formula  space group  system  functional  result
B2 CoGa  Pm-3m  -  DFT (LDA)  DOS within ~0.4 eV of EF 0.545 states/eV per atom
GaAlPSb  R3m  (0001) biaxial strain ε∥ = -2.25%, ordered-cell indexing  DFT-PBEsol  length of lattice vector a 4.007 Å; unit-cell parameter c 20.43 Å